Simulation summary

[r2SCAN+rVV10//rev-vdW-DF2] IrB [Cmcm] (remark: not checked against measurements): harmonic enthalpy of formation at 298 K = -0.247 eV/atom
[r2SCAN+rVV10] clean (111) surface of Cu, reaction F* + H* → HF (ligand's removal by adsorbed hydrogen; following HF → F* + H*), slab model with a 0.88 nm² lateral cell (remark: not checked against measurements): activation barrier = 1.32 eV, reverse barrier (from the adsorbed products) = 0.78 eV